First-principles data

Crystal & Symmetry & Case & Theory & Remark & Result \\
\hline
first intermediate in the aqueous cleavage of the Sn-O bond of Sn(CH3)(OH)2-OSn(OH)2CH3 (a cluster model of a tin-oxo resist) by H2O2 (keeping its O-O bond) & - & 3 further explicit waters, etchant at 1 mol/L, a path on which the metal first binds the new group; at this point: with the bond whole and a new group other than water on the metal & ωB97M-V/SMD//B3LYP-D4 & - & Sn-O Wiberg bond order (bond to the leaving group) 0.64; intrinsic atomic orbital charge on the central Sn 1.82 e; intrinsic atomic orbital charge on the leaving O -1.01 e \\
one Ir atom on substrate-free graphene with a hexagonal six-atom vacancy whose 6 undercoordinated edge atoms are exchanged for O & - & - & rev-vdW-DF2 on r2SCAN+rVV10 geometries & not checked against measurements; assumes that the spin changes freely & barrier to pass through the sheet from where it lands 2.31 eV \\
an adatom of Se on free-standing monolayer 1T-HfSe2 & - & - & dielectric-dependent range-separated hybrid r2SCAN & one charge is never the lowest in HSE06 (negative U); such values missed their lab check & transition level above valence band (-1/-2) 1.43 eV; transition level below conduction band (-1/-2) 0.62 eV; transition level relative to the vacuum level (-1/-2) -5.06 eV \\
2H-molybdenum diselenide & P63/mmc & interstitial Ta (Ta_i) & HSE06 & a lower state may be missing; this method missed its lab check & lowest stable charge -1 e \\
SiBr2CH3(ads) → CH3(ads) + SiBr2(ads) on C49-TiSi2(021) (Si termination, a < c < b) & - & - & harmonic transition-state theory on optB88-vdW//rev-vdW-DF2 & the same calculation in rev-vdW-DF2 missed its lab check on barriers; a lower path, on which other bonds change too, may exist & log10 of the forward rate constant in s⁻¹ (200 °C) -4.8; log10 of the forward rate constant in s⁻¹ (300 °C) -1.7; log10 of the forward rate constant in s⁻¹ (400 °C) 0.4; log10 of the backward rate constant in s⁻¹ (300 °C, per site at unit coverages) -3.2 \\
beta-silicon nitride & - & Zn on the Si site (Zn_Si), charge -1, spin 1/2, about Cs symmetry, nucleus: N with 3 Si at 1.73 to 1.77 Å, 2.85 Å from the atom with the most spin, mean of 2 alike & PBEsol on HSE06 geometries & - & isotropic ¹⁴N hyperfine coupling a 3.44 MHz; axial ¹⁴N hyperfine coupling b (A∥ = a + 2b) 4.70 MHz; quadrupole coupling eQVzz/h of ¹⁴N -1.41 MHz; net spin on the atom (in its Voronoi cell) 0.088 electrons \\
isolated slab with 6 metal-atom layers built from bulk ferroelectric Pca21 HfO2 in the (001) orientation & - & polar axis c, with 1 H2O taken up on each face per 26 Å² cell, faces named by its polarization as cut & r2SCAN on r2SCAN+rVV10 geometries & not checked against measurements; the film left that phase as it relaxed, and what it became depends on the search; sensitive to the arrangement of H & vacuum level at the polarization's positive face minus that at its negative face 0.00 eV \\
amorphous phase of In-Ga-Zn-O with 2:1:2 cation stoichiometry & - & Zn atom (bonded to 4 O at 1.92 to 2.06 Å), defect-free, quenched sample 3 & LAK on r2SCAN geometries & such values missed their lab check; a learned potential made the glass & quadrupole coupling C_Q of ⁶⁷Zn 20.1 MHz \\